Computed values

When Sc2Se in I4/mmm, No. 139 is calculated with optB86b-vdW, the density of states within about 0.2 eV of the Fermi energy is 0.823 states/eV per atom.
When RuSn2 in I4/mcm, No. 140 (-1.6% biaxial strain in the (100) plane) is calculated with HSE, the density of states within about 0.2 eV of the Fermi energy is 0.459 states/eV per atom, the strain energy is 8.611 meV/atom and the average in-plane stress (σxx + σyy)/2 (tensile > 0) is -4.496 GPa.
When VZn3 in Cmcm is calculated with vdW-DF-cx, the density of states within about 0.2 eV of the Fermi energy is 0.612 states/eV per atom, the spin polarisation in the vicinity of the Fermi level is -18.95 % and the largest single-site spin moment (m_max) is 0.654 μB.
We ran r²SCAN on Nb2Zr2C3 in R3m, No. 160 and found that its density of states within about 0.2 eV of the Fermi energy is 0.417 states/eV per atom.
We ran rev-vdW-DF2 on Sc2Zr2Au in I4/mmm, No. 139 and found that its density of states within about 0.2 eV of the Fermi energy is 1.175 states/eV per atom.
When TaIr2Cu in P4/mmm, No. 123 (on the lattice of TaCo2Cu) is calculated with r²SCAN, the density of states within about 0.2 eV of the Fermi energy is 0.129 states/eV per atom, the intraband plasma frequency ωp (isotropic average) is 4.167 eV, the ħω_p,ab is 4.301 eV, the intraband plasma frequency ωp (E ∥ c) is 3.884 eV, the bulk resistivity × MFP, directional mean is 23.45 10⁻¹⁶ Ω m² and the (ρλ)_ab is 22.18 10⁻¹⁶ Ω m².
We ran LDA on VSe in P63/mmc, No. 194 (-2.4% biaxial strain in the (0001) plane, other dimensions held) (remark: not the ground state) and found that its density of states within about 0.2 eV of the Fermi energy is 1.256 states/eV per atom, its average Fermi velocity is 2.121 10⁵ m/s, its spin polarisation in the vicinity of the Fermi level is 38.55 %, its largest single-site spin moment (m_max) is 1.367 μB, its strain energy is 7.318 meV/atom and its average in-plane stress (σxx + σyy)/2 (tensile > 0) is -2.183 GPa.
When BaCuZnIn in R3m, No. 160 is calculated with r²SCAN, the density of states within about 0.2 eV of the Fermi energy is 0.571 states/eV per atom and the average Fermi velocity is 4.639 10⁵ m/s.
When HfPt2Ga in P63/mmc, No. 194 (+1.5% biaxial strain in the (11-20) plane) is calculated with GGA-PBEsol, the density of states within about 0.2 eV of the Fermi energy is 0.425 states/eV per atom, the strain energy is 6.720 meV/atom and the average in-plane stress (σxx + σyy)/2 (tensile > 0) is 4.184 GPa.
We ran GGA-PBEsol on HfC2 in P6/mmm, No. 191 (on the lattice of HfB2) and found that its density of states within about 0.2 eV of the Fermi energy is 0.298 states/eV per atom and its average Fermi velocity is 8.278 10⁵ m/s.
We ran HISS on In5N2PAs2 in R3m, No. 160 (+0.8% biaxial strain in the (0001) plane) and found that its density of states within about 0.2 eV of the Fermi energy is 0.051 states/eV per atom, its strain energy is 1.337 meV/atom and its average in-plane stress (σxx + σyy)/2 (tensile > 0) is 1.235 GPa.
We ran GGA-PBEsol on In4PBiSb2 in R3m, No. 160 and found that its density of states within about 0.2 eV of the Fermi energy is 0.080 states/eV per atom.
We ran MS1 on W4NiGaC2 in P-6m2, No. 187 (remark: doubtful: the average over energy may be far from the value at the Fermi level itself, and can even change the other way) and found that its density of states within about 0.2 eV of the Fermi energy is 0.631 states/eV per atom.
We ran r²SCAN on TaRh2Ni in P4/mmm, No. 123 and found that its density of states within about 0.2 eV of the Fermi energy is 0.821 states/eV per atom, its average Fermi velocity is 2.785 10⁵ m/s, its intraband plasma frequency ωp (isotropic average) is 4.368 eV, its ħω_p,ab is 4.492 eV, its intraband plasma frequency ωp (E ∥ c) is 4.109 eV and its bulk resistivity × MFP, directional mean is 10.09 10⁻¹⁶ Ω m².
We ran AM05+SOC on Ba2RuRhSi2 in P-4m2, No. 115 and found that its density of states within about 0.2 eV of the Fermi energy is 0.676 states/eV per atom.
We ran HISS on ScGa2Al3 in P-4m2, No. 115 and found that its density of states within about 0.2 eV of the Fermi energy is 0.383 states/eV per atom.